Simulation summary

crystal & space group & method & remark & B0 [GPa] & measured \\
\hline
AuBa2O4 & I4/mmm & HSE06 & - & 107 & - \\
pyrochlore Lu2Hf2O7 & Fd-3m & MACE-MPA-0 (machine-learned potential) & - & 193 & - \\
Ba4FeCoO6 & C2/m & HSE06 & - & 90 & - \\
AsSeCl & P3m1 & LDA & - & 35 & - \\
GeSi4C & Cm & PBEsol & - & 112 & - \\
Pd4VHf5 & Cmmm & MACE-MPA-0 (machine-learned potential) & - & 131 & - \\
ZrGeO4 & Cmmm & N12 & - & 220 & ZrGeO4 (I41/a): bulk modulus 238 GPa \\
IrCoLuGe2 & I-4m2 & HSE06 & - & 159 & - \\
ordered Mg0.8Zn0.2O & I4/m & MACE-MPA-0 (machine-learned potential) & - & 154 & - \\
ZnSiO3 & R3c & PBEsol & - & 250 & ZnSiO3 (ilmenite): bulk modulus 216 GPa (K' assumed 4, static compression XRD) \\
TaNa3S2Se2 & Fmm2 & PET-OMAD-S (machine-learned potential) & - & 24 & - \\
Mg3Cd3Pt4Au2 & I4/mmm & PET-OMat-S (machine-learned potential) & - & 113 & - \\
Fe2Rb3CsO4 & Amm2 & SevenNet-l3i5 (machine-learned potential) & - & 22 & - \\
Nb2NiSi2 & Immm & SevenNet-0 (machine-learned potential) & - & 196 & - \\
Ga5B2As4Sb3 & R3m & SevenNet-l3i5 (machine-learned potential) & - & 64 & - \\
Ga2ScMg & P4/mmm & HSE06 & - & 72 & - \\
FeTaCSe2 & P3m1 & rVV10 & - & 63 & - \\
HfSiC2 & Pmc2_1 & SevenNet-0 (machine-learned potential) & doubtful: the cell is unstable against strain in DFT & 176 & - \\
wurtzite BeS & P63mc & PET-OMAD-S (machine-learned potential) & - & 92 & BeS (F-43m): bulk modulus 105 GPa \\
Ti3NbCN3 & P3m1 & PET-OMat-S (machine-learned potential) & - & 249 & - \\
VSi3C4 & Cm & MACE-MPA-0 (machine-learned potential) & - & 188 & - \\
Al2CuNi & R3m & PET-OMat-S (machine-learned potential) & - & 122 & - \\
MoV3Si2 & Fmm2 & MACE-MPA-0 (machine-learned potential) & - & 189 & - \\
Sr2PtNi3 & R-3m & PBEsol & - & 101 & - \\